[r2SCAN] perfect face-centred cubic Cu, 0 K tension perpendicular to (001), fixed in-plane lattice, zero shear, smallest oriented cell, no slip possible: mean lateral stress σ_lat at the normal-stress peak, tension positive = 14.9 GPa